Calculated properties

YScRhPt (space group P4mm), (110) surface, 9.4 Å film by HSE12s (remark: doubtful: it includes the strain energy of another functional's geometry) → surface energy σ 1.19 J/m^2
BiSO(100) slab (space group I4/mmm), 3.9 Å film by DFT (LDA) (remark: doubtful: it includes the strain energy of another functional's geometry) → surface energy σ 0.51 J/m^2
Ag4ZnIn2(100) slab (space group C2/m), 11.6 Å film by r2SCAN+D3(BJ)-ATM → surface energy σ 0.95 J/m^2
Pd5Au(010) slab (space group C2/m), 4.1 Å film by DFT (PBEsol) → surface energy σ 1.96 J/m^2
YFeAl4 (space group Pmma), (001) surface, 13.3 Å film by DFT (PBEsol) → surface energy σ 1.51 J/m^2
Pt4PdNi5(101) slab (space group P4/mmm), 10.6 Å film by hybrid DFT (HSE06) (remark: doubtful: it includes the strain energy of another functional's geometry) → surface energy σ 1.63 J/m^2
chromium monogermanide (CrGe) (space group P6/mmm), (10-10)-oriented surface, 5.7 Å film by DFT (PBEsol) (remark: doubtful) → surface energy σ 2.04 J/m^2
La2PTe (space group R3m), (11-20) surface, 4.2 Å film by r2SCAN+SOC (remark: doubtful: it includes the strain energy of another functional's geometry) → surface energy σ 0.87 J/m^2
Na2TaVSe4(11-20) slab (space group P-6m2), 3.5 Å film by r2SCAN+D3(BJ)-ATM (remark: doubtful: it includes the strain energy of another functional's geometry) → surface energy σ 0.71 J/m^2
Zr2AlC(11-20) slab (space group R-3m), 6.6 Å film by HSEsol (remark: doubtful: it includes the strain energy of another functional's geometry) → surface energy σ 2.42 J/m^2
TiCrMnAl(110) slab (space group F-43m), 4.2 Å film by MACE-MPA-0 (machine-learned potential) → surface energy σ 1.90 J/m^2
Zr5Fe4Rh(110) slab (space group P4/mmm), 8.9 Å film by MACE-MPA-0 (machine-learned potential) → surface energy σ 1.75 J/m^2
ScSbSe(110) slab (space group P4/nmm), 13.4 Å film by PET-OMat-S (machine-learned potential) → surface energy σ 0.38 J/m^2
HfPdAgIn(110) slab (space group F-43m), 7.0 Å film by DFT (r2SCAN) → surface energy σ 1.39 J/m^2
Co3CuAl2(110) slab (space group P4mm), 5.9 Å film by r2SCAN+rVV10 (remark: doubtful: it includes the strain energy of another functional's geometry) → surface energy σ 2.00 J/m^2
RhNiCuZn(110) slab (space group F-43m), 8.2 Å film by DFT (r2SCAN) → surface energy σ 1.74 J/m^2
YbNi4P2(001) slab (space group P42/mnm), 5.3 Å film by hybrid DFT (HSE06) (remark: doubtful: it includes the strain energy of another functional's geometry) → surface energy σ 1.68 J/m^2
V3Mo3Si2(10-10) slab (space group R32), 9.7 Å film by vdW-DF3-opt2 (remark: doubtful: it includes the strain energy of another functional's geometry) → surface energy σ 3.13 J/m^2
CoPt(110) slab (space group P4/nmm), 7.6 Å film by hybrid DFT (HSE06) (remark: doubtful: it includes the strain energy of another functional's geometry) → surface energy σ 1.43 J/m^2
Ni2PtF8(001) slab (space group C2/m), 4.2 Å film by hybrid DFT (HSE06) (remark: not the ground state) → surface energy σ 0.18 J/m^2
Pd5AuIn6(001) slab (space group P2/m), 20.9 Å film by DFT (PBEsol) → surface energy σ 0.88 J/m^2
Ca2Cu2Ga(100) slab (space group Immm), 4.2 Å film by MACE-MPA-0 (machine-learned potential) → surface energy σ 0.72 J/m^2
YAuO2(11-20) slab (space group R-3m), 12.4 Å film by HISS (remark: doubtful: it includes the strain energy of another functional's geometry) → surface energy σ 1.05 J/m^2
Zr3NiCu2Al3(10-10) slab (space group P-62m), 5.6 Å film by SevenNet-l3i5 (machine-learned potential) → surface energy σ 1.77 J/m^2
CaRuGa2(010) slab (space group Pnma), 10.2 Å film by DFT (PBEsol) → surface energy σ 1.22 J/m^2
Ge5Si4C (space group R3m), (11-20) surface, 5.7 Å film by mBEEF (remark: doubtful: it includes the strain energy of another functional's geometry) → surface energy σ 0.90 J/m^2
TaW2Mo (space group F-43m), (110) surface, 6.7 Å film by EAM (force field) → surface energy σ 2.34 J/m^2
cobalt monoboride (CoB) (space group Pnma), (110)-oriented surface, 5.2 Å film by PET-OMat-S (machine-learned potential) → surface energy σ 2.62 J/m^2
Lu4Hf3O12(110) slab (space group P-1), 7.8 Å film by SevenNet-l3i5 (machine-learned potential) → surface energy σ 1.18 J/m^2
Cs2KInCl6 (space group Fm-3m), (110) surface, 11.5 Å film by HSEsol+SOC (remark: doubtful: it includes the strain energy of another functional's geometry) → surface energy σ 0.17 J/m^2
Ti3Rh4Au(10-10) slab (space group R-3m), 6.3 Å film by HISS (remark: doubtful: it includes the strain energy of another functional's geometry) → surface energy σ 2.20 J/m^2
CaLa2Ru(100) slab (space group C2/m), 12.6 Å film by HSE12 (remark: doubtful: it includes the strain energy of another functional's geometry) → surface energy σ 0.39 J/m^2